{"compound": "VAlSbO6", "space_group": "P42nm", "method": "r2SCAN+U", "first moment of the normalized aluminum partial phonon density of states [1/cm]": 397, "first moment of the normalized vanadium partial phonon density of states [1/cm]": 327, "first moment of the normalized antimony partial phonon density of states [1/cm]": 240, "first moment of the normalized oxygen partial phonon density of states [1/cm]": 499}
{"compound": "La3ONSe2", "space_group": "C2/m", "system": "at 600 K", "method": "DFT-r2SCAN", "phonon thermal conductivity [W/m-K]": 1.3, "k_L (no isotope scattering) [W/m-K]": 1.4, "phonon thermal conductivity for a grain size of 100 nm [W/m-K]": 1.1, "lattice heat diffusivity [mm²/s]": 0.81, "isochoric heat capacity per unit volume [MJ/(m³ K)]": 1.66, "C_v-weighted anharmonic phonon linewidth as % of frequency": 4.7}
{"compound": "Sn5Te6 (tin telluride)", "space_group": "R-3m", "method": "PBEsol + spin-orbit coupling", "resistivity ρ_a at room temperature [μΩ-cm]": 75, "ρ (I ∥ c) at room temperature [μΩ-cm]": 79}
{"compound": "K2Se2", "space_group": "P-62m", "system": "holes", "method": "r2SCAN + spin-orbit coupling", "remark": "The undoped crystal's own electrons and holes change the coefficient by 10 μV/K or more up to 10¹⁹ per cm³ at 900 K, and the second set's often at heavier doping and lower temperature too. Those values, of which some even have their sign reversed, hang on the gap, and on giving electrons and holes the same relaxation time. r2SCAN usually makes a gap too narrow. HSE06 gives these bands a gap of 1.54 eV", "thermopower S with 1e+18 carriers/cm³ at 900 K [uV/K]": -192, "thermopower S with 1e+19 carriers/cm³ at 900 K [uV/K]": 495, "thermopower S with 1e+20 carriers/cm³ at 900 K [uV/K]": 345, "thermopower S with 1e+21 carriers/cm³ at 900 K [uV/K]": 172}
{"compound": "zirconium monochloride", "space_group": "R-3m", "method": "HSE06 + spin-orbit coupling", "Seebeck coefficient S of the undoped material at room temperature [uV/K]": -30, "Seebeck coefficient S of the undoped material at 600 K [uV/K]": -33, "Seebeck coefficient S of the undoped material at 900 K [uV/K]": -34}
{"compound": "Ti8C5", "space_group": "R-3m", "method": "DFT-r2SCAN", "ω_max [1/cm]": 701, "centroid of the phonon DOS [1/cm]": 397, "first-moment Debye temperature [K]": 762, "largest gap in the vibrational density of states (VDOS) [1/cm]": 93, "zero-point vibrational energy [meV atom⁻¹]": 73.9, "isochoric specific heat capacity (298 K) [kJ/(kg K)]": 0.536}
{"compound": "magnesium iodate", "space_group": "P21", "system": "free holes", "method": "HSE06 + spin-orbit coupling", "remark": "The holes are so heavy that they may hop rather than move in bands, which the calculation assumes", "maximum power factor divided by relaxation time at room temperature [×10¹⁰ W/(m K² s)]": 10, "maximum power factor divided by relaxation time at 600 K [×10¹⁰ W/(m K² s)]": 15, "maximum power factor divided by relaxation time at 900 K [×10¹⁰ W/(m K² s)]": 16}
{"compound": "CASN", "space_group": "P21", "system": "free holes", "method": "r2SCAN + spin-orbit coupling", "thermopower S with 1e+18 carriers/cm³ at 600 K [uV/K]": 726, "thermopower S with 1e+19 carriers/cm³ at 600 K [uV/K]": 528, "thermopower S with 1e+20 carriers/cm³ at 600 K [uV/K]": 330, "thermopower S with 1e+21 carriers/cm³ at 600 K [uV/K]": 146}
{"compound": "MgZn2N2 (magnesium zinc nitride)", "space_group": "P-3m1", "method": "DFT-r2SCAN", "temperature coefficient of the valence band edge at room temperature (fixed lattice) [meV/K]": 0.10, "zero-point renormalization of the valence band maximum at fixed lattice parameters [meV]": 94, "VBM renormalization at room temperature without thermal expansion [meV]": 106}
{"compound": "CaSnS2F", "space_group": "P4/nmm", "system": "at 600 K", "method": "r2SCAN+rVV10", "phonon frequency below which 50% of the heat is carried [1/cm]": 86, "phonon frequency below which 90% of the heat is carried [1/cm]": 218}
{"compound": "MgAg2P2S6", "space_group": "C2/c", "system": "free holes", "method": "r2SCAN + spin-orbit coupling", "thermopower S with 1e+18 carriers/cm³ at 900 K [uV/K]": 785, "thermopower S with 1e+19 carriers/cm³ at 900 K [uV/K]": 586, "thermopower S with 1e+20 carriers/cm³ at 900 K [uV/K]": 389, "thermopower S with 1e+21 carriers/cm³ at 900 K [uV/K]": 197}
{"compound": "orthorhombic neodymium chromite", "system": "at a temperature of 600 K", "method": "r2SCAN+U", "median mean free path Λ of thermal energy carriers [nm]": 44, "median group velocity of heat-carrying phonons [km/s]": 3.4, "median relaxation time τ of the heat carriers [ps]": 11}